Formula  Space group  Theory  K0 [GPa]
AlSiAsO6  P42nm  r²SCAN  265
CaFeHfSb2(PO4)6  R3  r2SCAN+U  62
Na3Ga(HPO4)(PO4)(OH)  C2/m  r²SCAN  65
PtCu8  I4/mmm  r²SCAN  176
LuScPd2  Fm-3m  r²SCAN  115
PbCu2O2  C2/c  GGA-PBEsol  60
LaCu3Ni4O12  Im-3  r²SCAN  217
Lu4AuTa11O36  P-1  r²SCAN  154
Tl3AsS3  R3m  r2SCAN+rVV10  26
SrPt3O6  Cmmm  r²SCAN  201
CoMnTe2  P-3m1  r²SCAN  72
Al4Cr5Se12  P2/m  r2SCAN+U+rVV10  42